Calculated properties

When the gas-phase dissociation AlH2(OtBu) → AlH2 + OtBu is calculated with B2GP-PLYP-D3(BJ)//ωB97X-D3(BJ) (remark: not checked against measurements), the BDE(0 K) is 5.06 eV. We ran optB88-vdW//rev-vdW-DF2 on cyclo[CH(CH2CH3)CH2CH2CH2CH2CH2] adsorbed on Ru(10-15) (remark: the same calculation in rev-vdW-DF2 missed its lab check on binding energies) and found that its adsorption free energy in the harmonic approximation at 200 °C and 10 Pa is 0.02 eV, its adsorption free energy in the harmonic approximation at 300 °C and 10 Pa is 0.29 eV and its adsorption free energy in the harmonic approximation at 400 °C and 10 Pa is 0.55 eV. We ran PBE0-D3(BJ)//ωB97X-D3(BJ) on the gas-phase dissociative ionization e⁻ + StBu → (CH3)2CS⁺ + CH3 + 2 e⁻ (parent molecule: tert-butanethiyl radical) (remark: not checked against measurements) and found that its thermochemical threshold at 0 K is 9.76 eV. When Nb3B3C [No. 63] (r2SCAN-relaxed structure, c < a < b) is calculated with HSE06 + Boltzmann transport with a constant mean free path (remark: not checked against measurements), the transverse ordinary magnetoresistance Δρ/ρ0 (three-axis mean, B × mean free path = 100 T·nm) is 4.1 %, the transverse ordinary magnetoresistance Δρ/ρ0 (three-axis mean, B × mean free path = 1000 T·nm) is 94 %, the three-axis-averaged longitudinal orbital magnetoresistance at Bλ = 100 T·nm is 2.0 % and the three-axis-averaged longitudinal orbital magnetoresistance at Bλ = 1000 T·nm is 23 %. We ran r2SCAN with spin–orbit coupling + Boltzmann transport with a constant mean free path on Mg3Pt2Al [Fd-3m] (r2SCAN structure) (remark: not checked against measurements) and found that its transverse ordinary magnetoresistance Δρ/ρ0 (three-axis mean, B × mean free path = 100 T·nm) is 3.3 %, its transverse ordinary magnetoresistance Δρ/ρ0 (three-axis mean, B × mean free path = 1000 T·nm) is 68 %, its three-axis-averaged longitudinal orbital magnetoresistance at Bλ = 100 T·nm is 1.2 % and its three-axis-averaged longitudinal orbital magnetoresistance at Bλ = 1000 T·nm is 19 %. We ran scalar-relativistic MP2 on an isolated neutral P–Sn atom pair (lowest electronic state found, classical scattering, repulsive part of the potential, vs. center-of-mass energy) (remark: not checked against measurements) and found that its diffusion cross-section Q⁽¹⁾ at E = 100 eV is 4.00 Å², its diffusion cross-section Q⁽¹⁾ at E = 300 eV is 2.41 Å², its diffusion cross-section Q⁽¹⁾ at E = 1000 eV is 1.27 Å² and its diffusion cross-section Q⁽¹⁾ at E = 3000 eV is 0.608 Å². We ran r2SCAN+rVV10 on the band of the skeletal bend at CH bonded to two C and Hf (the higher in wavenumber of 2 such; 2 modes per cell) at the reacting site after the step O-H* + Hf(MeCp)2Me(OMe) → O-Hf(MeCp)2(OMe)* + CH4 on α-cristobalite SiO2(101) with a single-silanol density of 4.9 nm⁻² (cell area 1.6 nm²) (remark: the product may have lower forms) and found that its contribution of the assigned motion to the band is 42 %. We ran RPBE on Au/W(110) surface alloy with 0.25 ML Au in the top layer (remark: the added element's arrangement is assumed) and found that its work function is 4.80 eV. When Cu on the Si site (Cu_Si) in zinc-blende SiGe [No. 216] (ordered alloy, q = -2, S = 1/2, near-Cs symmetry) is calculated with r2SCAN on HSE06 geometries, the total copper spin population is 0.20 electrons, the total germanium spin population is 0.50 electrons and the total silicon spin population is 0.30 electrons. We ran PBEsol on off-center O on Al's site in AuAl2 [No. 225] (remark: not checked against measurements; a host atom left its site as it relaxed) and found that its E_f − E_f,min for O sites, Au-rich limit bounded by zero native defect formation energy is 1.17 eV, its E_f − E_f,min for O sites, Al-rich limit bounded by zero native defect formation energy is 2.85 eV and its defect formation energy relative to the lowest-energy O site, with chemical potentials halfway between their extremes is 1.60 eV. When the reaction MoCl5 → MoCl4* + Cl* at a full inhibitor layer of acetylacetone (enol) (bound by Hacac + OH* → C5H7O2* + H2O; 3.0 per nm²), less one molecule per cell, on hydroxylated m-ZrO2(-111) surface (4.5 bridging OH/nm²) (1.33 nm² supercell) is calculated with r2SCAN+rVV10 (remark: an unconfirmed saddle; the reference layer relaxed to a lower form), the Bader net atomic charge of the reacting Zr at the saddle point is 2.67 e, the Bader net atomic charge of the reacting O at the saddle point is -0.92 e, the Bader net atomic charge of the reacting Mo at the saddle point is 2.21 e and the Bader net atomic charge of the reacting Cl at the saddle point is -0.71 e. We ran PBE0-D3(BJ)//ωB97X-D3(BJ) on the unimolecular gas-phase decomposition of SiCl2(OH) to SiCl2 + OH (remark: not checked against measurements) and found that its BDE(0 K) is 3.59 eV. We ran r2SCAN+rVV10 on a free-standing (111) film of 5 cation layers cut from monoclinic (P21/c) HfO2 (with 2 H2O taken up on each face per 49 Å² cell) (remark: not checked against measurements) and found that its distance between cation planes 1 and 2, counting inward from the surface (average of top and bottom faces) is 2.821 Å and its distance between cation planes 2 and 3, counting inward from the surface (average of top and bottom faces) is 2.816 Å. When gaseous BaCl2⁻ (doublet, anion of: barium dichloride) is calculated with ωB97X-D3(BJ), the harmonic wave number ν̃ of vibration 1 of 3 in order of increasing energy is 51 cm^-1, the harmonic wave number ν̃ of vibration 2 of 3 in order of increasing energy is 241 cm^-1 and the harmonic wave number ν̃ of vibration 3 of 3 in order of increasing energy is 242 cm^-1. When an isolated neutral Pd–Ag atom pair (unrestricted formalism, lowest electronic state obtained) is calculated with scalar-relativistic r2SCAN, the ⟨S²⟩ at 1.4 Å is 0.76, the ⟨S²⟩ at 1.5 Å is 0.75, the ⟨S²⟩ at 1.6 Å is 0.75, the ⟨S²⟩ at 1.8 Å is 0.75, the ⟨S²⟩ at 2 Å is 0.76 and the ⟨S²⟩ at 2.2 Å is 0.75. We ran r2SCAN+rVV10 on tetragonal (P42/nmc) ZrO2 with Ba on 9.38% of the cation sites and compensating vacancies on 4.69% of the O sites (stress-free, one quasi-random Zr29Ba3O61 cell) (remark: the tetragonal cell is distorted, and is tetragonal only on average) and found that its mean Bader net atomic charge on barium is 1.54 e, its mean Bader net atomic charge on zirconium is 2.68 e and its mean Bader net atomic charge on oxygen is -1.35 e. When the gas-phase dissociative electron attachment e⁻ + SiH2(nBu) → SiH2 + nBu⁻ is calculated with CCSD(T)//ωB97X-D3(BJ) (remark: not checked against measurements), the thermochemical threshold at 0 K is 2.58 eV. We ran r2SCAN on slip by 1/3[-12-10] on (10-10) in InAs [No. 186] (narrowly spaced planes, interplanar spacing 1.24 Å) (remark: not checked against measurements) and found that its unstable SFE with out-of-plane relaxation only is 1491 mJ/m², its normalised shear displacement at the peak of the γ-line, out-of-plane relaxation only is 0.5 and its maximum restoring stress, relaxation along the plane normal only is 16.29 GPa. We ran r2SCAN+rVV10 on zinc blende Al0.67Sc0.33N with In on 2.08% of the cation sites (stress-free, one quasi-random Al31Sc16InN48 cell) and found that its average effective coordination number of N is 3.8 and its average bond length lav of N is 1.954 Å. We ran r2SCAN-D4//rev-vdW-DF2 on solid Al(PMe3)Cl3 (molecular crystal, space group P21/m, 2 formula units per primitive cell) (remark: the same calculation in rev-vdW-DF2 missed its lab check on differences between like compounds) and found that its ΔE_sub (static, no vibrations) is 99.3 kJ mol⁻¹, its enthalpy of sublimation at 298 K is 94.5 kJ mol⁻¹ and its dispersion component (D4) of the static energy of sublimation is 43.4 kJ mol⁻¹. When an O atom (bonded to H, and to Si of the surface) of intact adsorbed OH on bare NiSi (010) substrate (Pnma axes, b < a, c) (surface coverage 0.89 nm⁻²) is calculated with r2SCAN ΔSCF on r2SCAN+rVV10 geometries (remark: its lab check passed, but had no case like this; the thin slab distorts; the surface is metastable, as it has a lower form), the O 1s core-level binding energy (CLBE, Fermi-level reference, aligned to one measured peak) is 531.48 eV. When RuCp2 adsorbed on bare Mo(110) (associative (non-dissociative) adsorption at 0.89 nm⁻²) is calculated with r2SCAN+rVV10 (remark: partly dissociated, with a bond stretched by over 18%), the shortest bond length between an Ru atom of the adsorbate and an Mo atom of the surface is 2.43 Å, the shortest bond length between an C atom of the adsorbate and an Mo atom of the surface is 2.30 Å, the shortest bond length between an H atom of the adsorbate and an Mo atom of the surface is 2.12 Å, the largest change in Ru-C bond length on adsorption is 1.470 Å, the largest change in d(C–C) from the free to the adsorbed molecule is 0.076 Å and the largest change in C-H bond length on adsorption is 0.046 Å. We ran ωB97X-D3(BJ) on gaseous Ru(CO)2 (name: dicarbonylruthenium) and found that its ZPVE is 0.453 eV, its lowest harmonic frequency is 113 cm^-1 and its highest vibrational frequency in the harmonic approximation is 2116 cm^-1. When gaseous BF3(PMe3)⁺ (doublet, in loosely held pieces, cation of: trifluoro(trimethylphosphine)boron) is calculated with ωB97X-D3(BJ), the stockholder (Hirshfeld) charge on B is 0.44 e, the Hirshfeld q_min(F) is -0.14 e, the maximum F partial atomic charge (Hirshfeld) is -0.12 e, the net Hirshfeld spin population at the B site is 0.01, the minimum Hirshfeld spin population on any F atom is 0.00 and the maximum Hirshfeld Nα − Nβ on one F atom is 0.01.